DFT results

At the r2SCAN level, a dangling bond on an N atom bonded to two Si atoms close to the interface of nitrided SiO2 with Si(110) (Si side, 0.2 Å from interface 2, Fermi level at the top of the Si valence band, w.r.t. H2 molecules) (remark: one site in one model; not checked against measurements) shows a formation energy from the H-passivated site (charge -1) of 2.13 eV.